Calculated properties

Crystal; System; Functional; Remark; Result
amorphous In-Ga oxide (In:Ga = 1:5); "Ga atom (bonded to 5 O; 3.97 Å from the defect) at interstitial H (charge -1; as a hydroxyl; nearest metals Ga at 2.6 Å, In at 2.7 Å, Ga at 2.8 Å, Ga at 2.9 Å and Ga at 3.2 Å)"; HSE06 on r2SCAN geometries; "such values missed their lab check; a learned potential made the glass; metals trap two of the electrons, and in HSE06 such forms are almost never as stable as charge +1; includes a lasting rearrangement of the glass; the sign means little, as η is near 1"; ⁷¹Ga quadrupole coupling C_Q (eQV_zz/h) -22.4 MHz
dissociation of adsorbed Ir(CH2CH) into Ir* and CH2CH* on Ir(100); -; harmonic transition-state theory on optB88-vdW//rev-vdW-DF2; the same calculation in rev-vdW-DF2 missed its lab check on barriers; "lg(k_fwd/s⁻¹) at 200 °C 8.2; lg(k_fwd/s⁻¹) at 300 °C 9.0; lg(k_fwd/s⁻¹) at 400 °C 9.6; log10(k_rev/s⁻¹) at 300 °C, per site at unit coverages 7.0"
amorphous oxide of In and Zn in the atomic ratio 1:3; "O atom (neighbours Zn at 1.85 Å (which has 3 O), Zn at 1.89 Å (4 O), Zn at 1.89 Å (4 O); 3.74 Å from the defect) at an O vacancy (charge 0; the missing O was bonded to 1 In and 3 Zn; nearest metals Zn at 1.8 Å, Zn at 1.9 Å, In at 2.2 Å, Zn at 2.8 Å and Zn at 3.4 Å), broadening = 1 eV, energy calibrated to expt. ZnO peak"; r2SCAN with half a core hole; "such values missed their lab check; a learned potential made the glass"; "photon energy at which the O K-edge absorption cross section first reaches 0.25 Mb 531.49 eV; O K-edge XAS intensity-weighted average energy (IWAE, 528–548 eV) 538.88 eV; photon energy of the 1st of 4 absorption maxima at the oxygen K edge 534.7 eV; O K-edge absorption peak energy (2nd of 4 peaks) 536.8 eV; photon energy at the 3rd of 4 O K-edge absorption maxima 539.5 eV; O K-edge NEXAFS peak position (4th of 4) 543.7 eV"
substitutional N on an O site with added F near the amorphous Al2O3/amorphous InGaZnO4 interface; distance from interface 1 into the amorphous InGaZnO4: 0.2 Å; HSE06; "one site in one model; its depth differs with its charge; this method missed its lab check"; one third of the trace of the 14N hyperfine tensor A, atom with the most spin, charge state +3 41.8 MHz